First-principles data

1. TeSe5 (space group P2): RPBE+D3 (remark: doubtful: it includes the strain energy of another functional's geometry) relative energy vs. the C2 ordering with 33% heteroatomic pairs -5.150 meV/atom